r²SCAN+rVV10 on rev-vdW-DF2 geometries gives an ordered monolayer of the thiol C11H24OS (R-SH → RS* + ½ H2, R = 11-hydroxyundecyl) on bare Ir(111) substrate (3.93 molecules per nm², 1 per cell) (remark: not checked against measurements) a work function of the uncoated surface of 5.63 eV.
r²SCAN+rVV10 on rev-vdW-DF2 geometries predicts that an ordered monolayer of the amine C4H11N (R-NH2 → RNH2*, R = butyl) on uncoated rutile-phase GeO2(110) (3.74 molecules per nm², 2 per cell) (remark: this kind of calculation missed its lab check; sensitive to the slab's thickness; such changes were mostly too negative) has a change in work function on coating (the step in the vacuum level, with no band bending) of -3.32 eV.
r²SCAN-D4//ωB97X-D3(BJ) gives the pre-reactive complex of H with Al(N(CH3)2)3 ahead of the gas-phase abstraction to Al(CH3NCH2)(N(CH3)2)2 + H2 (doublet) (remark: not checked against measurements) an enthalpy at 298 K relative to the separated reactants of -135.0 kJ/mol.
r2SCAN gives P substituting for Si at the coincidence interface of tetragonal MoSi2(110) with β-Si3N4(0001) (one solute atom per 0.53 nm², matched at 3:1 surface cells, rotated by 29.9°, Si3N4 strained by 3.1% and 2.8%) (remark: this method missed its lab check; an idealized interface, with no sites tried inside the Si3N4; the fracture surfaces are metastable) a Rice-Wang change in the work of separation per solute atom (negative if embrittling) (solute on the MoSi2 fracture surface) of 0.33 eV and a change in the work of separation per area (solute on the MoSi2 fracture surface) of 0.10 J/m².
HSE06 on r²SCAN geometries predicts that a Zn atom (neighbours O at 1.94, 2.01 and 2.04 Å; H at 1.68 Å; nearest metal In at 2.94 Å; 1.68 Å from the defect) at an O vacancy holding one H (charge -1; as H on metal; the missing O was bonded to 3 In and 1 Zn; nearest metals In at 1.7 Å, Zn at 1.7 Å, In at 2.1 Å, In at 2.5 Å and Ga at 3.6 Å) in amorphous InGaZnO4 (remark: such values missed their lab check; a learned potential made the glass; it may ionize in a larger cell; metals trap two of the electrons, and in HSE06 such forms are almost never as stable as charge +1) has a quadrupole coupling C_Q of ⁶⁷Zn of 13.8 MHz and a field-gradient asymmetry η of 0.48.
r2SCAN predicts that interstitial vanadium diffusion in monoclinic ZrO2 (path: the lowest for long-range travel along one line, charge +2) (remark: a rival form or path lies close; the supercell may bias an open shell's anisotropy; a doubtful electronic state; it may have changed its form; not checked against measurements) has a migration barrier at -2% biaxial strain in the (001) plane of 2.344 eV and a migration barrier at +2% biaxial strain in the (001) plane of 2.092 eV.
optB86b-vdW on r²SCAN geometries gives bismuth diffusion by exchange with a vacancy in NbN (space group P-6m2) (on Nb's site, paired with a vacancy of Nb) (remark: not checked against measurements; activation energies built on it missed their lab check) a migration barrier (within the (001) plane) of 3.12 eV, a upper bound on the migration barrier (in all three dimensions) of 3.45 eV and a top of the highest hop in which the guest moves (above the lowest guest-vacancy pair) of 1.70 eV.
HSE06 gives Ir_{i} in zinc-blende GaAs (space group F-43m) (charge +2, spin 1/2, about Cs symmetry, nucleus: Ga with 4 As at 2.44 to 2.47 Å, 4.1 Å from the atom with the most spin, mean of 2 alike) (remark: the isotropic part lacks core polarization) an isotropic ⁶⁹Ga hyperfine coupling a of 79.2 MHz and an axial ⁶⁹Ga hyperfine coupling b (A∥ = a + 2b) of 7.60 MHz.
r²SCAN on PBEsol geometries predicts that Au on Mo's site at the ⟨100⟩ edge dislocation in Mo (space group Im-3m) (Burgers vector ⟨100⟩, line along ⟨011⟩, glide plane (011), one defect per 8.9 Å of line) (remark: this method missed its lab check in other metals) has a binding energy to the dislocation (positive if they attract) of 1.60 eV.
PBEsol predicts that a single Sb adatom at a close-packed step of V(110) has a distance to the nearest V atom (at the step's foot) of 2.68 Å, a Bader charge (at the step's foot) of -0.77 e and a magnitude of its Hirshfeld spin moment (at the step's foot) of 0.00 μB.
r²SCAN+rVV10 predicts that calcium and titanium co-doped zinc blende Al0.67Sc0.33N, 4.17 at.% Ca and 4.17 at.% Ti on the cation sublattice (stress-free, one quasi-random Al28Sc16Ti2Ca2N48 cell) has an effective coordination number of Ti of 4.0, a mean bond length of Ti of 1.932 Å, an effective coordination number of N of 3.7 and a mean bond length of N of 1.961 Å.
LDA on r²SCAN+rVV10 geometries predicts that a free-standing rock-salt (Fm-3m) ZnO(110) slab with 10 cation layers (2×2 cell, with 3 HF taken up on each face per 51 Å² cell) (remark: not checked against measurements; sensitive to the arrangement of H) has a magnitude of the difference between its faces' vacuum levels of 0.00 eV.